First-principles data

bare copper(111), reaction Ru(tmm)(CO)3 → Ru(CO)3* + tmm* (Ru(tmm)(CO)3 = tricarbonyl(trimethylenemethane)ruthenium) at a full inhibitor layer of butanoic acid (bound by nPrCOOH → C4H7O2* + ½ H2; 6.1 per nm²), at a gas pressure of 10 Pa, in a 1.48 nm² simulation cell by transition-state theory on rev-vdW-DF2//r²SCAN+rVV10 (remark: not checked against measurements; a surface atom is drawn up, over an unknown barrier; from a constrained structure, not a true saddle; its electronic state is in doubt; the final products' energy is unknown; the inhibitors move aside, over an unknown barrier; with estimated vibrations) → log10 of the net rate per site in s⁻¹, ignoring competing reactions (150 °C) -39.4, log10 of the net rate per site in s⁻¹, ignoring competing reactions (250 °C) -32.0, log10 of the net rate per site in s⁻¹, ignoring competing reactions (350 °C) -26.9
amorphous Si3N4 film surface with NH2 and NH site densities of 4.3 and 4.3 nm⁻², respectively, reaction Ru(tmm)(CO)3 → Ru(tmm)(CO)2* + CO (Ru(tmm)(CO)3 = tricarbonyl(trimethylenemethane)ruthenium) at a full inhibitor layer of phenol (bound by phenol → C6H5O* + H*; 1.7 per nm²), less one molecule per cell,, 1.16 nm² periodic slab model by r²SCAN+rVV10 (remark: not checked against measurements; its edge-sharing tetrahedra may be unusually reactive; one patch of a glass that a learned potential made; the slab has a lower form) → reaction energy (from the separated reactants to the adsorbed products) 0.19 eV, reaction energy (from the separated reactants to the separated products) 0.44 eV
amorphous HfO2 with 6.7 OH per nm², reaction Hf(NEtMe)4 → HfC12H32N4(H)* (in which the surface's O-H bond parts, with what it took from the surface in brackets; Hf(NEtMe)4 = tetrakis(ethylmethylamido)hafnium) at a full inhibitor layer of bis(dimethylamino)dimethylsilane (bound by SiMe2(NMe2)2 + H* → SiC4H12N* + C2H7N; 1.7 per nm²), 1.19 nm² cell, gas at 10 Pa by transition-state theory on ωB97M-V//r²SCAN+rVV10 (remark: not checked against measurements; one patch of a glass that a learned potential made; with estimated vibrations) → log10 of the rate constant of the reaction from the adsorbed state in s⁻¹ (250 °C) 6.8, log10 of the forward rate per site in s⁻¹, ignoring the reverse reaction (250 °C) 0.6
α-cristobalite SiO2(101) with 4.9 OCH3 per nm², RuO4 adsorbed, 1.63 nm² cell, gas at 10 Pa by transition-state theory on optB88-vdW//r²SCAN+rVV10 (remark: not checked against measurements) → log10 of the equilibrium fractional coverage by the intact molecule, ignoring reactions (250 °C) -7.2
amorphous MoO3 with 4.1 OH per nm² (a model of molybdenum's native oxide), reaction Ru(tmm)(CO)3 → Ru(tmm)(CO)2* + CO (Ru(tmm)(CO)3 = tricarbonyl(trimethylenemethane)ruthenium) at a full inhibitor layer of butylphosphonic acid (bound by BuPO3H2 + OH* → PC4H10O3* + H2O; 3.4 per nm²), 1.46 nm² cell, gas at 10 Pa by transition-state theory on HSE06-D3(BJ)//r²SCAN+rVV10 (remark: not checked against measurements; a structure isn't fully relaxed; from a constrained structure, not a true saddle; one patch of a glass that a learned potential made; with estimated vibrations) → log10 of the net rate per site in s⁻¹, ignoring competing reactions (150 °C) -24.1, log10 of the net rate per site in s⁻¹, ignoring competing reactions (250 °C) -19.4, log10 of the net rate per site in s⁻¹, ignoring competing reactions (350 °C) -16.2
O-precovered Ru(0001) (θ = 0.25 ML, hcp hollows, 2×2 structure), reaction Ru(EtCp)2 → C14H17Ru* + H* (by C-H scission, with the H going to the surface's O; Ru(EtCp)2 = bis(ethylcyclopentadienyl)ruthenium) at a full inhibitor layer of aniline (bound by aniline → C6H6N* + ½ H2; 4.0 per nm²), less one molecule per cell,, at a gas pressure of 10 Pa, in a 1.76 nm² simulation cell by transition-state theory on rev-vdW-DF2//r²SCAN+rVV10 (remark: not checked against measurements; an unconfirmed saddle; the product can fall back, so it assumes a further step that takes 1 s; with estimated vibrations) → log10 of the net rate per site in s⁻¹, ignoring competing reactions (150 °C) -16.6, log10 of the net rate per site in s⁻¹, ignoring competing reactions (250 °C) -16.1, log10 of the net rate per site in s⁻¹, ignoring competing reactions (350 °C) -15.8
amorphous Al2O3 surface with an OH density of 7.2 nm⁻², reaction Si3H8 → SiH(SiH3)2* + H* (with one of the surface's OH pulled off it and onto the Si in the product's settled form, so that the unit has no bond to the surface), 1.11 nm² periodic slab model by r²SCAN+rVV10 (remark: one patch of a glass that a learned potential made; the slab has a lower form) → Si-O distance at the transition state (a bond that the reaction forms) 1.73 Å, H-Al distance at the transition state (a bond that the reaction forms) 1.71 Å, Si-H distance at the transition state (a bond that the reaction breaks) 2.05 Å, lower bound on the transition state's imaginary frequency 67 cm-1
bare tungsten(110), H2 adsorbed on a full inhibitor layer of HCOOH (bound by HCOOH → CHO2* + ½ H2; 7.4 per nm²), 1.48 nm² periodic slab model by r²SCAN+rVV10 → shortest distance from the molecule's H to the surface's O 2.66 Å, net Bader charge of the adsorbed molecule 0.00 e